formula & space group & case & functional & remark & result \\
\hline
decomposition of surface-bound CF$_{2}$C(O)O to surface-bound CFC(O)O and fluorine adatom on Cu(111) & - & - & harmonic transition-state theory on optB88-vdW//rev-vdW-DF2 & the same calculation in rev-vdW-DF2 missed its lab check on barriers & log10 of the forward rate constant in s⁻¹ (200 °C) 6.6; log10 of the forward rate constant in s⁻¹ (300 °C) 7.8; log10 of the forward rate constant in s⁻¹ (400 °C) 8.7; log10 of the backward rate constant in s⁻¹ (300 °C, per site at unit coverages) 7.8 \\
La4CoCd & F-43m & r2SCAN structure & HSE06 & - & mean Fermi velocity 2.45 ×10⁵ m/s \\
4H-SiC & P63mc & interstitial O, 4H polytype, charge -1, spin 1/2, about Cs symmetry, nucleus: C with 4 Si at 1.82 to 1.88 Å, 1.88 Å from the atom with the most spin & PBEsol on HSE06 geometries & this charge is never the stable one; probably depends on the cell's size; rough, as it's sensitive to the k-mesh & isotropic ¹³C hyperfine coupling a 17.0 MHz; axial ¹³C hyperfine coupling b (A∥ = a + 2b) 1.54 MHz \\
decomposition of surface-bound BH$_{2}$Br to surface-bound BH$_{2}$ and bromine adatom on Mo(110) & - & - & rev-vdW-DF2 & not checked against measurements & reaction energy (each species adsorbed separately) -1.04 eV \\
pristine TiN(100) & - & MoO2Cl2 adsorbed on a full inhibitor layer of 3-hexyne (bound by hexyne → C6H9* + ½ H2; 2.8 per nm²), surface cell area 1.78 nm² & transition-state theory on r²SCAN+rVV10 & not checked against measurements; its electronic state is in doubt; with estimated vibrations & Arrhenius activation energy of molecular desorption (400 °C) 3.49 eV; log10 of the prefactor of molecular desorption in s⁻¹ (400 °C) 19.1; log10 of the rate constant of molecular desorption in s⁻¹ (250 °C) -14.6; log10 of the rate constant of molecular desorption in s⁻¹ (400 °C) -7.0; log10 of the rate constant of molecular desorption in s⁻¹ (550 °C) -2.3 \\
amorphous In2O3 & - & reaction In-O + H2O → In-OH + H-O of one molecule with one In-O bond, at one 2.15 Å bond picked as typical, with the attacked In bonded to 5 O, and the leaving O to 4 In at angles of 96°, 102° and 110° to the bond & PBE0-D3(BJ) on r²SCAN+rVV10 geometries & a learned potential made the glass & theoretical gap of the cell at Γ (before the molecule comes) 2.83 eV \\
methyl-terminated OSG (SiCOH) with Me/Si ≈ 0.67 (Si$_{27}$C$_{18}$O$_{45}$H$_{54}$ cell) & - & reaction Si-O + H2S → Si-SH + H-O of one molecule with one Si-O bond, once the molecule has reacted with one 1.63 Å bond chosen for a low TS, where the attacked Si had bonds to 3 O and 1 C, and the leaving O to 2 Si with a bond angle of 140° & r²SCAN+rVV10 & the glass is a bond-switching model & Bader charge of the attacked Si 3.01 e; Bader charge of the leaving O -1.46 e; Bader charge of the molecule's S -0.71 e; Bader charge of the transferred H 0.64 e \\
Rh on Ta's site in amorphous Ta50Si20N30 & - & mean over sites & RPBE on r²SCAN geometries & not checked against measurements; a learned potential made the glass & substitution energy (against bulk Rh and bulk Ta) 0.52 eV \\
clean Si(001)-(2×1) surface & - & reaction BH3(g) → BH2* + H* (dissociative adsorption; BH2 goes to the As atom and H to the Si atom) at the two atoms of one dimer (bare Si and bare As), 2.36 nm² supercell & transition-state theory on HSE06-D3(BJ)//r²SCAN+rVV10 & r2SCAN+rVV10 missed its lab check on barriers; a barrierless path may exist; a higher saddle may lie on the way; its electronic state is in doubt; the adsorbed state is at another site; the saddle may be that of another motion & log10 of the rate constant of crossing the barrier in s⁻¹ (from the adsorbed state, 400 °C) 3.5; log10 of the rate constant of crossing the barrier in s⁻¹ (from the adsorbed state, 600 °C) 5.8; log10 of the rate constant of crossing the barrier in s⁻¹ (from the adsorbed state, 800 °C) 7.1; log10 of the rate constant of crossing the barrier in s⁻¹ (from the adsorbed state, 1000 °C) 8.1 \\
cleavage of the MoCl$_{2}$–F bond in gas-phase MoFCl$_{2}$ & - & - & B2GP-PLYP-D3(BJ)//ωB97X-D3(BJ) & not checked against measurements & bond dissociation energy at 0 K 5.22 eV \\
bare W(110) & - & reaction C7H5O* + H2O → benzaldehyde + OH* at a full inhibitor layer of benzaldehyde (bound by benzaldehyde → C7H5O* + ½ H2; 2.0 per nm²), 1.48 nm² cell & rev-vdW-DF2//r²SCAN+rVV10 & r2SCAN+rVV10 missed its lab check on layers' densities and losses; includes a rearrangement of the surface & activation barrier (from the adsorbed state) 0.39 eV \\
near-interfacial O_i defect in an a-Al$_{2}$O$_{3}$/a-InGaZnO$_{4}$ stack & - & 2.3 Å into the amorphous Al2O3 from interface 1, bonded to 1 Al + 1 In + 1 O at charge +1, bonded to 2 Al + 1 In at charge -2 & TASK & one site in one model; the glass itself may hold the carrier; includes a wider rearrangement of the stack; not converged with the cell's size; the same calculation in HSE06 missed its lab check & transition level above valence band of amorphous InGaZnO4 (0/-2) 0.65 eV \\
bare Co(0001) & - & MoCl5 adsorbed on a full inhibitor layer of acetic acid (bound by AcOH → C2H3O2* + ½ H2; 6.8 per nm²), 1.47 nm² cell & r²SCAN+rVV10 & not checked against measurements; the adsorbed precursor is ionized, so this holds only at about one per cell & molecular adsorption energy (negative if bound) -1.79 eV \\
amorphous 1:2:1 indium-gallium-zinc oxide & - & O atom (bonded to 2 In, 1 Ga and 1 Zn; 3.81 Å from the defect) at an O vacancy (charge +2; the missing O was bonded to 2 In and 1 Ga; nearest metals In at 2.4 Å, Ga at 2.6 Å, Ga at 2.8 Å, In at 3.0 Å and Ga at 3.2 Å) & LAK on r²SCAN geometries & such values missed their lab check; a learned potential made the glass & quadrupole coupling C_Q of ¹⁷O 1.07 MHz \\
Pca2₁ ZrO$_{2}$ with 6.25% La on cation sites, compensated by vacancies on 1.56% of O sites & - & no applied stress, one SQS realization with cell contents Zr$_{30}$La$_{2}$O$_{63}$ & PBEsol & not checked against measurements & lattice constant a 5.284 Å; lattice constant b 5.076 Å; lattice constant c 5.116 Å \\
amorphous In-Ga-Zn oxide (In:Ga:Zn = 4:1:1) & - & In atom (bonded to 5 O and 1 H; to 6 O without the defect; 2.14 Å from the defect) at an O vacancy holding two H (charge +2; as one H on metal and a hydroxyl; the missing O was bonded to 3 In and 1 Ga; nearest metals In at 2.2 Å, In at 2.2 Å, In at 2.3 Å, Ga at 2.4 Å and In at 3.1 Å) & LAK on r²SCAN geometries & such values missed their lab check, which had only other elements; a learned potential made the glass & quadrupole coupling C_Q of ¹¹⁵In 200 MHz \\
CoAl & Pm-3m & shear displacement by [001] across the (110) plane, biaxially stretched by 2% in the plane & RPBE on r²SCAN geometries & not checked against measurements & unstable stacking fault energy (relaxed only along the normal) 1729 mJ/m² \\
monoclinic HfO2 & P21/c & interstitial O, net spin 0 μB at charge 0 and 1 μB at charge -1 & DD-r²SCAN & a lower electronic state was found; one charge is never the lowest (negative U); one vibration describes it poorly; the host also self-traps holes; from an extrapolated curve; such barriers missed their lab check, and real ones can be far lower & Marcus capture barrier (hole capture at charge -1) 0.01 eV \\
SiBr$_{3}$ adsorbed on Si-terminated t-MoSi$_{2}$(112) & - & - & RPBE//rev-vdW-DF2 & the same calculation in rev-vdW-DF2 missed its lab check & formation energy (against HBr(g), SiH4(g) and H2(g)) -2.60 eV \\
amorphous In-Zn oxide (In:Zn = 1:1) & - & Zn atom (bonded to 4 O; 2.23 Å from the defect) at an O vacancy (charge +2; the missing O was bonded to 1 In and 3 Zn; nearest metals Zn at 1.9 Å, In at 2.1 Å, Zn at 2.2 Å, Zn at 3.1 Å and Zn at 3.2 Å) & r2SCAN & such values missed their lab check; a learned potential made the glass & quadrupole coupling C_Q of ⁶⁷Zn 31.2 MHz; field-gradient asymmetry η 0.45 \\
a-InZnO (In:Zn = 1:3) & - & O vacancy holding one H (charge -1; with two electrons trapped on metals) & r2SCAN & not checked against measurements; a learned potential made the glass; without the cell's charged background, about 0.2 eV higher per unit of positive charge; with the core hole its sign may differ; most sites may ionize in a larger cell; some sites include a lasting rearrangement of the glass; most sites are probably less stable than at charge +1 & initial-state O 1s binding-energy shift (averaged over the O within 4 Å of the defect, relative to the same atoms without it, mean over 9 sites) -0.05 eV; initial-state O 1s binding-energy shift (averaged over the O within 4 Å of the defect, relative to the same atoms without it, lowest of 9 sites) -0.16 eV; initial-state O 1s binding-energy shift (averaged over the O within 4 Å of the defect, relative to the same atoms without it, highest of 9 sites) 0.09 eV \\
aqueous cleavage of the Si-O bond of SiF3-OSi(CH3)3 (a cluster model of a silylated oxide or low-k film) by H3PO4 & - & 3 added explicit waters, c(etchant) = 1 mol/L, along the associative path & ωB97M-V/SMD//B3LYP-D4 & this method missed its lab check & electronic energy of the reactant complex relative to the separated reactants -33.8 kJ/mol; electronic energy of the first transition state relative to the separated reactants (Si-O forms) -31.1 kJ/mol; electronic energy of the first intermediate relative to the separated reactants (adduct) -45.2 kJ/mol; electronic energy of the second transition state relative to the separated reactants (Si-O forms) -30.1 kJ/mol; electronic energy of the second intermediate relative to the separated reactants (adduct) -51.8 kJ/mol; electronic energy of the third transition state relative to the separated reactants (H transfer) -50.3 kJ/mol \\
Ge(100)-(2×1), with one OH and one H on each dimer, and every OH on the same side of the row & - & Cl atom (no bond to the surface; accepting 2 H bonds from O) of reacted SiMe3Cl (split into C3H9Si (on O) and Cl (with no bond to the surface)), coverage 0.78 per nm² & r²SCAN on r²SCAN+rVV10 geometries & other products may be lower & Bader charge of Cl (ground state) -0.72 e; Bader charge of Cl (with the core hole, counting its charge) 0.02 e; adsorbate's gain of Bader electrons with the core hole (which overstates the charge transfer) 0.22 \\
m-phase Hf$_{0.5}$Zr$_{0.5}$O$_{2}$ (P21/c), uncompensated V_O site fraction 1.56% & - & epitaxially strained to the (001) plane of the polar phase at -2% biaxial strain, in its own lowest-energy orientation, single Hf$_{16}$Zr$_{16}$O$_{63}$ SQS & PBEsol & not checked against measurements & mean static permittivity (at fixed strain) 18.5; static permittivity normal to the film (at fixed strain, with its long axis along the film's normal and its twofold axis in the film's plane) 15.6; mean optical permittivity 5.37; lowest principal static permittivity (at fixed strain) 15.3; middle principal static permittivity (at fixed strain) 19.4; highest principal static permittivity (at fixed strain) 20.8 \\
HF/anatase-TiO$_{2}$(101), clean surface & - & not dissociated, surface concentration 0.86E14 cm-2 & r²SCAN+rVV10 & - & shortest bond from adsorbate F to surface Ti 2.38 Å; shortest hydrogen bond (F-H···O, from the adsorbate's H to the acceptor) 1.85 Å; largest change in F-H bond length on adsorption 0.033 Å \\
Ti-O cleavage reaction in the wet etch of Ti silicate by aqueous HF$_{2}$⁻ (model cluster Ti(OH)$_{3}$-OSi(OH)$_{3}$) & - & microsolvated by 3 extra waters, 1 mol/L etchant, metal binds the entering ligand first & LC-ωPBE-D3(BJ)/SMD//B3LYP-D4 & this method missed its lab check; the metal has fewer neighbors than in many solids, so may react far more easily than its film; the metal may hold too few waters; ωB97M-V's barriers on metals are below measured ones; forms with a further bridge, which can be much lower, were left out & Gibbs energy barrier at 25 °C (largest rise from the reactants or any minimum reached first) 49.4 kJ/mol; log10 of the Eyring rate per bond in s⁻¹ (25 °C, 1 mol/L of etchant) 4.1 \\
atomic F/Rh(111), clean surface & - & 1.01/nm² coverage & r²SCAN+rVV10 & - & shortest bond from adsorbate F to surface Rh 2.21 Å \\
gas-phase reaction CHCCHCHCHO → CHCCHCHCO + H & - & - & a collision-limit estimate on ωB97M-V//PBE0-D3(BJ) with Lindemann falloff & not checked against measurements & log10 of an upper bound on the rate constant in s⁻¹ (300 °C, in 100 Pa of N2) -13.9 \\
NH$_{2}$/NH-terminated β-Si$_{3}$N$_{4}$(0001) (6.0 NH$_{2}$ nm⁻², 6.0 NH nm⁻²) & - & band of the symmetric C-H stretch of CH3 bonded to N (one mode per cell) at the reacting site after the step N-H* + SiMe2(NMe2)2 → N-SiMe(NMe2)2* + CH4, 1.5 nm² surface cell & r²SCAN+rVV10 & the product may have lower forms & mean length of the stretching bonds 1.102 Å; Cartesian force constant between the bond's two atoms (along the bond) 27.2 eV/Å² \\
one He atom on free-standing monolayer h-BN with a triangular nine-atom hole (six B and three N) whose 9 rim atoms each carry one H & - & - & rev-vdW-DF2 on r²SCAN+rVV10 geometries & r2SCAN+rVV10 missed its lab check on the few such cases measured; partly strain, at r2SCAN+rVV10's lattice constant & barrier to pass through the sheet from its physisorption well 0.020 eV \\
aluminum- and silicon-doped Pca2_1 HfO$_{2}$ with the two dopants on 12.5% and 6.25% of the cation sites respectively and 3.12% of the O sites vacant for charge compensation & - & no applied stress, one SQS realization with cell contents Hf$_{26}$Al$_{4}$Si$_{2}$O$_{62}$ & HSE06 & not checked against measurements; the polar phase is strongly distorted & mean optical permittivity 4.12 \\
borophosphosilicate glass with three B and two P to 14 Si & - & - & HSE06 on r²SCAN+rVV10 cells & the glass is a bond-switching model & theoretical gap with tail states 7.01 eV \\